Calculated properties

Compound, Space group, Case, Method, Remark, Result
In5AlN4P2, P3m1, -, DFT-r2SCAN, -, lattice constant a 3.659 Å; lattice constant c 18.29 Å; density 5.631 g/cm³; mean distance to the nearest neighbour 2.169 Å; shortest distance from N to its first shell of neighbours 1.854 Å; longest distance from N to its first shell of neighbours 2.214 Å
MoWTl2O8, Pmmm, -, PET-OMat-S (machine-learned potential), doubtful: it relaxed to a cell whose proportions differ from the given one's by over 8%, volume 13.4 Å³ per atom
V3Te2Se4, Cm, -2% uniaxial strain along [010], r²SCAN+D3(BJ), -, calculated band gap 0.00 eV
TaV2C2, R-3m, -0.8% (11-20) biaxial strain, DFT-r2SCAN, -, lattice constant c 20.87 Å; density 9.287 g/cm³; mean distance to the nearest neighbour 2.051 Å; shortest distance from V to its first shell of neighbours 2.013 Å; longest distance from V to its first shell of neighbours 2.024 Å; strain normal to the (11-20) plane 0.443 %
Ti4W5, I4/mmm, +1.2% [100] uniaxial strain, EAM (force field), -, volume 16.7 Å³ per atom
Ti2Ni4CdGa, P4/mmm, -, MS1, -, volume 13.2 Å³ per atom
C7H4NiO2S7, C2/c, at 1 GPa, vdW-DF-cx, -, calculated smallest direct gap 0.474 eV
AuCoS2, R-3m, -, DFT-PBEsol, -, bulk modulus 126 GPa
C18H10Cl2O2S2, P-1, -, r²SCAN+D3(BJ), -, lowest optical phonon at the zone centre (negative if imaginary) 56.93 cm⁻¹
WMoCo, P3m1, -, optB88-vdW+SOC, -, "density of states within about 0.2 eV of the Fermi level 1.030 states/eV per atom; largest spin moment on one atom 0.964 μB; largest orbital moment on one atom, in size 0.083 μB"
Li3TaO4, I-43m, -, DFT-PBEsol, -, shear modulus (Hill average) 64.68 GPa; Young's modulus (Hill average) 160.3 GPa; elastic constant C11 158.3 GPa; elastic constant C12 74.51 GPa; elastic constant C44 86.51 GPa
Ag2HgSnSTe3, Cm, -, DFT-r2SCAN, -, shortest distance from S to its first shell of neighbours 2.444 Å; longest distance from S to its first shell of neighbours 2.785 Å
C5H5NO3S, P21/c, at 2 GPa, vdW-DF-C09, -, electron effective mass 1.94 electron masses
Nb8Te3, R-3m, -, MACE-MPA-0 (machine-learned potential), doubtful: it includes the strain energy of another functional's geometry, formation energy 0.12 eV per atom
SbSe2, C2/m, +2% (001) biaxial strain, DFT (LDA), doubtful, electron effective mass 0.19 electron masses
Pt2Pb5, R-3m, -, DFT-r2SCAN, -, bulk modulus 67 GPa
YGeTaO6, P312, "under biaxial strain of -3% in the (0001) plane, other dimensions fixed", mBJ, doubtful, hole mass (harmonic mean over directions) 2.529 m_e
CrTiSiC3, P3m1, -, MS-PBEl, -, formation energy 0.13 eV per atom
In5AgSeS7, R3m, -, DFT-HSE06, -, volume 23.4 Å³ per atom
ZrNb2Al4, I4/mmm, -, DFT-PBEsol, -, density of states within about 0.2 eV of the Fermi level 0.320 states/eV per atom
Ti3Cu4SiGe, P-6, -, PET-OMAD-S (machine-learned potential), -, shear modulus (Hill average) 72.16 GPa; Young's modulus (Hill average) 185.5 GPa; elastic constant C11 231.2 GPa; elastic constant C12 80.76 GPa; elastic constant C13 117.5 GPa; elastic constant C33 200.8 GPa
Nb2Se, P4/nmm, +2% (001) biaxial strain, rVV10, -, "density of states within about 0.2 eV of the Fermi level 0.635 states/eV per atom; energy relative to the unstrained cell 14.23 meV/atom; mean in-plane stress, positive in tension 5.694 GPa"
HfZr3S4Se4, P3m1, -, EV93, -, calculated smallest direct gap 0.955 eV
AgTlMnTe2, F222, -, DFT-PBEsol, -, magnetic moment 0.00 μB per atom
SiNH6F, R3m, at 2 GPa, HSE06+D3, -, onset of strong absorption (10 per μm) 8.101 eV; reflectance at 589 nm 4.372 %; refractive index at 589 nm 1.529; extinction coefficient at 589 nm 0.000; refractive index at 193 nm 1.713; extinction coefficient at 193 nm 0.000
NbNiSi, P4/nmm, -, SevenNet-0 (machine-learned potential), -, lowest optical phonon at the zone centre (negative if imaginary) 98.92 cm⁻¹
Nb5MoCo4, P4/mmm, -1.5% (001) biaxial strain, DFT-r2SCAN, -, lattice constant a 3.148 Å; lattice constant c 14.44 Å; density 9.236 g/cm³; mean distance to the nearest neighbour 2.641 Å; shortest distance from Nb to its first shell of neighbours 2.606 Å; longest distance from Nb to its first shell of neighbours 3.150 Å
Sr2Fe2BiSbN, Cm, -, PBEsol+DMFT, -, largest lasting moment of a d shell in the paramagnet 1.057 μB; largest instantaneous moment of a d shell 2.087 μB; mass enhancement of the quasiparticles 2.106
FeAl6Ge2, P-62m, -, MACE-MPA-0 (machine-learned potential), -, formation energy -0.09 eV per atom
Cu2SnSTe2, P3m1, -, DFT-r2SCAN, -, lowest optical phonon at the zone centre (negative if imaginary) -40.70 cm⁻¹
CoRhAu, P4/nmm, -, DFT-r2SCAN, doubtful, formation energy 0.07 eV per atom
Pb8S3Se4Te, P4/mmm, -, SCAN+rVV10, -, volume 28.5 Å³ per atom